DFT results

We ran PBEsol ΔSCF on r2SCAN+rVV10 geometries on a Cl atom (no bond to the surface; accepting 3 H bonds from O) of reacted HCl (split into Cl (with no bond to the surface) and H (on O)) on hydroxylated (0001) surface of α-Al₂O₃ with a bridging OH density of 15.3 nm⁻² (coverage 0.73 per nm²) (remark: its lab check passed, but had no case like this; other products may be lower) and found that its Cl 2p3/2 BE (vs. E_vac of the adsorbate-free surface, one-point calibration to experiment) is 201.95 eV. We ran RPBE ΔSCF on r2SCAN+rVV10 geometries on a Cl atom (in ClSi; bonded to Si) of reacted Si2Cl6 (split into ClSi (on Ru), 3 × Cl (on Ru) and Cl2Si (on Ru)) on clean Ru(0001) (coverage 0.99 per nm²) (remark: its lab check passed, but had no case like this; other products may be lower) and found that its Cl 2p3/2 binding energy (referenced to the Fermi level, calibrated to one measured line) is 199.27 eV. We ran PBEsol ΔSCF on r2SCAN+rVV10 geometries on a Cl atom (bonded to B, and to Si of the surface; one of 3 alike) of intact adsorbed BCl3 on uncovered (111) face of CoSi₂ with a terminal silicon–cobalt–silicon trilayer (coverage 0.91 per nm²) (remark: its lab check passed, but had no case like this; at best metastable, as a reacted form is lower) and found that its Cl 2p3/2 binding energy (referenced to the Fermi level, calibrated to one measured line) is 199.41 eV. We ran HSE06 ΔSCF on r2SCAN+rVV10 geometries on a Cl atom (in CH3AlCl; bonded to Al, and to Al of the surface) of reacted AlMe2Cl (split into CH3AlCl (on Al and N) and CH3 (on Al)) on AlN(101̄0) (clean surface) (coverage 1.08 per nm²) (remark: its lab check passed, but had no case like this; other products may be lower) and found that its Cl 2p3/2 BE (vs. E_vac of the adsorbate-free surface, one-point calibration to experiment) is 204.67 eV. We ran RPBE ΔSCF on r2SCAN+rVV10 geometries on a Cl atom (bonded to Al) of gaseous chlorodimethylaluminium (AlMe2Cl) (isolated molecule) (remark: its lab check passed, but lacked some of these elements) and found that its Cl 2p3/2 core ionization energy (vacuum-level reference, calibrated using one measured peak) is 205.29 eV and its Cl 2p3/2 binding energy shift relative to Cl bonded to H in gas-phase HCl is -2.10 eV. When a Cl atom (bonded to P of the surface) of reacted Cl2 (split into Cl (on In) and Cl (on P)) on InP(110) (clean surface) (coverage 0.68 per nm²) is calculated with r2SCAN ΔSCF on r2SCAN+rVV10 geometries (remark: its lab check passed, but had no case like this; other products may be lower), the Cl 2p3/2 BE (vs. E_vac of the adsorbate-free surface, one-point calibration to experiment) is 204.32 eV. We ran r2SCAN ΔSCF on r2SCAN+rVV10 geometries on a Cl atom (bonded to 3 Cu of the surface) of the adsorbed product of the step MoO2Cl2 → MoO2Cl* + Cl* on bare Cu(111) (coverage 1.14 per nm²) (remark: its lab check passed, but had no case like this; the product may have lower forms) and found that its Cl 2p3/2 binding energy (referenced to the Fermi level, calibrated to one measured line) is 198.30 eV. When a Cl atom (bonded to Al of the surface; Cl-surface Al 2.09 Å) of the adsorbed product of the step MoO2Cl* → MoO2* + Cl* (earlier: MoO2Cl2 dissociates at its bond to Cl) on clean Al(111) (coverage 0.91 per nm²) is calculated with RPBE ΔSCF on r2SCAN+rVV10 geometries (remark: its lab check passed, but had no case like this; the product may have lower forms), the Cl 2p3/2 binding energy (referenced to the Fermi level, calibrated to one measured line) is 199.23 eV.